Calculated properties

Calculations on Ba on Hf's site next to S on O's site in monoclinic HfO2 (P21/c) (charge -1, spin 1/2, on the O site with 3 Hf at a mean 2.08 Å, about C1 symmetry, nucleus: S with 2 O at 2.31 to 2.54 Å, 3 Hf at 2.45 to 2.71 Å and 1 Ba at 2.97 Å, part of the defect and with the most spin) with DD-PBE0 on HSE06 geometries (remark: this charge is never the stable one; the isotropic part lacks core polarization) yield an A_iso(³³S) of 30.4 MHz and an anisotropic ³³S hyperfine parameter b (A∥ = a + 2b) of 60.2 MHz.
With DFT-r2SCAN, we obtain for an Rh atom dissolved interstitially in amorphous CaMgSi₂O₆ (charge state 0, averaged over the lowest-energy site in each cell) (remark: a learned potential made the glass) an atoms-in-molecules (AIM) charge on Rh of -0.04 e and a total spin magnetic moment of 1 Bohr magnetons.
With optB86b-vdW on r²SCAN geometries, we obtain for K substituting for Zr (K_Zr) in cubic ZrC (Fm3̄m) (remark: not checked against measurements) a solution energy of K relative to bulk K and bulk Zr of 9.30 eV.
With HSE06 on r²SCAN geometries, we obtain for an O atom (bonded to 4 In; 2.81 Å from the defect) at an O vacancy (charge 0; the missing O was bonded to 4 In; nearest metals In at 1.4 Å, In at 2.1 Å, In at 2.2 Å, In at 2.5 Å and In at 3.8 Å) in amorphous In-Ga-Zn oxide (In:Ga:Zn = 10:1:1) (remark: such values missed their lab check; a learned potential made the glass; it may ionize in a larger cell) a ¹⁷O NMR quadrupolar coupling parameter C_Q of 2.07 MHz.
Calculations on Si substituting for Se (Si_Se) in cubic ordered Mg₀.₂₅Zn₀.₇₅Se (P4̄3m) (chemically ordered alloy) with r²SCAN with HSE06 band edges (remark: a charge may not be stable; the host's gap may be too narrow) yield a transition level ε(+1/+2) measured from the VBM of 0.70 eV, a transition level ε(+1/+2) measured down from the CBM of 1.94 eV, a transition level ε(0/+1) measured from the VBM of 0.78 eV, a transition level ε(0/+1) measured down from the CBM of 1.86 eV, a transition level ε(-2/-1) measured from the VBM of 2.54 eV and a transition level ε(-2/-1) measured down from the CBM of 0.10 eV.
Calculations on a shorted capacitor of tetragonal (P4mm) KNbO3 (001) between Co-ended CoAl(001) electrodes (16 cation planes thick, ending in NbO2 below and KO above, CsCl-type CoAl strained to fit the film, abrupt single-domain model, polarized toward the top interface, reached by spontaneous reversal from the opposite polarity, planes counted from the interface that the polarization points away from) with r²SCAN+rVV10 (remark: not checked against measurements) yield a layer-averaged cation Bader charge (cation layer 7) of 2.86 e, a layer-averaged cation Bader charge (cation layer 8) of 0.83 e, a layer-averaged cation Bader charge (cation layer 9) of 2.86 e, a layer-averaged cation Bader charge (cation layer 10) of 0.83 e, a layer-averaged cation Bader charge (cation layer 11) of 2.86 e and a layer-averaged cation Bader charge (cation layer 12) of 0.83 e.
With LDA on r²SCAN+rVV10 geometries, we obtain for Mn in place of Zn at the 180° domain wall on (21-30) in wurtzite ZnO (an IDB* with a kink every 2½ cells, whose step moves those kinks, charge 0, one defect per 89 Å² of wall) (remark: not checked against measurements) a binding energy between defect and domain wall, E_b > 0 for attraction of 0.019 eV and a magnitude of the energy change of the defect from one domain to the other of 0.000 eV.
With DFT-r2SCAN, we obtain for an O atom (bonded to 2 In and 1 Ga at 1.93 to 2.13 Å) in a-In-Ga-O (cation ratio In:Ga = 2:1) (melt-quench model no. 8, without defects) (remark: such values missed their lab check; a learned potential made the glass) a ¹⁷O NMR quadrupolar coupling parameter C_Q of 5.67 MHz and an asymmetry η_Q of the quadrupole coupling tensor of 0.34.
With CCSD(T)//ωB97X-D3(BJ), we obtain for gaseous Te(NH2)(NEt2) (name: amido(diethylamido)tellurium) (remark: not checked against measurements) a vertical ionization potential of 7.92 eV, an adiabatic electron affinity (AEA) of 0.37 eV and an anion vertical electron detachment energy (VEDE) of 1.52 eV.
With DD-PBE0 on HSE06 geometries, we obtain for a C–Ga defect pair (C_N–Ga_Al) in wurtzite AlN (charge +1, spin 1, about C1 symmetry, nucleus: Al with 3 N at 1.85 to 1.86 Å and 1 C at 2.09 Å, 2.09 Å from the atom with the most spin) (remark: the isotropic part lacks core polarization) a ²⁷Al isotropic hyperfine coupling constant of -4.77 MHz and a b(²⁷Al) = (A_∥ − A_iso)/2 of 8.41 MHz.
Calculations on Si-Si bond cleavage in SiH(OSiH₃)₂-SiH₃ (a cluster model of the native oxide on silicon) by NH₂O⁻ in aqueous solution (associative pathway, 3 additional explicit waters, etchant concentration 1 mol/L) with ωB97M-V/SMD//B3LYP-D4 (remark: this method missed its lab check; in ωB97M-V/SMD it lies below a neighboring minimum, so is no barrier from that side) yield a G_rel of the Si–O bond-forming, H-transfer transition state TS1 (25 °C, zero at separated reactants) of 24.1 kJ mol⁻¹.
With optB86b-vdW on r²SCAN geometries, we obtain for V migration by the vacancy mechanism in IrAl (Pm-3m) (on Ir's site, paired with a vacancy of Ir) (remark: not checked against measurements) a vacancy–solute binding energy, positive for attraction of 0.05 eV.
With optB86b-vdW on r²SCAN geometries, we obtain for vacancy-assisted Be migration in tetragonal NbAl₃ (I4/mmm) (on the Al sublattice, in a pair with one Al vacancy) (remark: the same calculation in r2SCAN missed its lab check) an activation energy of diffusion at a fixed vacancy concentration of 1.21 eV.
Calculations on a free-standing wurtzite (P6_3mc) ZnO(0001) slab with 6 cation layers (2×2 cell (36 Å²), adsorbed ion pairs at 1 per cell, F⁻ on the positive face, H⁺ on the negative face) with r²SCAN+rVV10 (remark: not checked against measurements) yield a ratio of mid-film to bulk polar displacement along the bulk polar direction of 76 %, a magnitude of the cation off-centring relative to the anions, parallel to the surface, at the centre of the film of 0.000 Å and a polar displacement Δz (cation minus anion) in the central layers of the slab, toward the positive surface of 0.473 Å.
With rev-vdW-DF2, we obtain for adsorbed SiHCl₂ on NiSi(111) (mixed Ni/Si termination, Cl precoverage 6.9 nm⁻²) (slab cell with a surface area of 1.16 nm²) (remark: this method missed its lab check on clean surfaces) an E_form (ref. HCl(g), SiH₄(g), H₂(g)) of -1.80 eV and a change in E_ads with respect to the pristine surface (positive = less strongly bound) of 0.85 eV.
Calculations on an O atom (bonded to 1 In and 2 Ga at 1.85 to 2.13 Å) in amorphous mixed oxide of indium, gallium and zinc in the atomic proportions 2:3:1 (melt-quench model no. 8, without defects) with HSE06 on r²SCAN geometries (remark: such values missed their lab check; a learned potential made the glass) yield a ¹⁷O NMR quadrupolar coupling parameter C_Q of 5.48 MHz.
With LC-ωPBE-D3(BJ)/SMD//B3LYP-D4, we obtain for the aqueous cleavage of the Zn-O bond of Zn(OH)(H2O)2-OIn(OH)2(H2O) (a cluster model of an oxide of In, Ga, Zn or Sn, such as IGZO or ITO) by water (3 extra explicit H2O, pure water, hydrolysis reaction) (remark: this method missed its lab check; the metal has fewer neighbors than in many solids, so may react far more easily than its film; the metal may hold too few waters; ωB97M-V's barriers on metals are below measured ones; forms with a further bridge, which can be much lower, were left out) an effective activation Gibbs energy at 25 °C (maximum rise above the lowest preceding minimum, reactants included) of 43.3 kJ mol⁻¹ and a log10 of the Eyring rate constant per bond (s⁻¹) in pure water at 25 °C of 5.2.
Calculations on sulfur diffusion along the Σ11 (113)[11̄0] symmetric tilt grain boundary in face-centered cubic gold with DFT-r2SCAN (remark: this method missed its lab check) yield a migration energy of the S–vacancy pair on Au sites along [11̄0] of 0.56 eV, a migration energy of the S–vacancy pair on Au sites along [332̄] of 0.65 eV, an energy barrier for S interstitial or interstitialcy migration along [11̄0] of 0.46 eV and an energy barrier for S interstitial or interstitialcy migration along [332̄] of 0.56 eV.
With harmonic transition-state theory on RPBE//rev-vdW-DF2, we obtain for the decomposition of surface-bound CH₃CH₂CH₂ to surface-bound CH₃CHCH₂ and hydrogen adatom on Pt(111) a log10 of the forward rate coefficient in s⁻¹ at 200 °C of 5.5, a log10 of the forward rate coefficient in s⁻¹ at 300 °C of 6.8, a log10 of the forward rate coefficient in s⁻¹ at 400 °C of 7.7 and a log10(k_rev/s⁻¹) at 300 °C, per site at unit coverages of 5.2.
Calculations on Ge on Si's site near the interface of SiO2 on Si0.5Ge0.5(001) strained to Si (5.8 Å into the amorphous SiO2 from interface 1, at a site bonded to 4 O, Fermi level at the VBM of Si0.5Ge0.5, against Ge and Si) with HISS (remark: one site in one model; not checked against measurements) yield an E^f (q = 0) of 3.90 eV.
Calculations on the decomposition of surface-bound CCCH₂CH₂C(O)O to surface-bound CCCH₂CH₂CO and oxygen adatom on Ir(100) with harmonic transition-state theory on rev-vdW-DF2 (remark: this method missed its lab check on barriers) yield a log10 of the forward rate coefficient in s⁻¹ at 200 °C of 9.6, a log10 of the forward rate coefficient in s⁻¹ at 300 °C of 10.0, a log10 of the forward rate coefficient in s⁻¹ at 400 °C of 10.4 and a log10(k_rev/s⁻¹) at 300 °C, per site at unit coverages of 7.7.
With RPBE//r²SCAN+rVV10, we obtain for the etch step (*Si)SiI3 + HI(g) → *SiH + SiI4(g) (HI breaking the last Si-Si back bond; once the site has reacted with 2 HI) on Si(111) surface with each topmost Si atom bonded to one H atom (A_cell = 1.15 nm²) (remark: not checked against measurements) a reactant adsorption energy (negative if bound) of 0.06 eV and a reaction energy from separated reactants to separated products at the most favorable site found of -2.16 eV.
Calculations on a Ca–F defect pair (Ca_Y–F_O) in cubic Y₂O₃ (charge +1, spin 1/2, on the Y site with 6 O at a mean 2.28 Å, about C1 symmetry, nucleus: F with 3 Y at 2.34 to 2.47 Å and 1 Ca at 2.43 Å, part of the defect, 3.65 Å from the atom with the most spin) with DFT-HSE06 (remark: in a test radical the isotropic part was over 25% off the all-electron value) yield an a_iso(¹⁹F) of -0.86 MHz and a ¹⁹F dipolar hyperfine coupling T (A∥ = A_iso + 2T) of 1.11 MHz.
Calculations on GaSb (F-43m) with Ca replacing 3.12% of the Ga atoms (5.5×10²⁰ cm⁻³) (neutral dopants repeated periodically, r2SCAN-rVV10 lattice constants of the undoped host, site symmetry 3m, SOC neglected) with LAK on r²SCAN geometries (remark: the same calculation in HSE06 missed its lab check; another form is close in energy, and other methods may prefer it) yield a Burstein–Moss shift ΔE_BM (undoped host, rigid bands, same hole concentration) of 0.471 eV, an optical mass m_opt of the pristine host in the rigid-band approximation (RBA) at equivalent hole doping of 0.325 mₑ and an unscreened free-carrier plasma energy from rigid emptying of the undoped host's valence bands to the same hole concentration of 1.53 eV.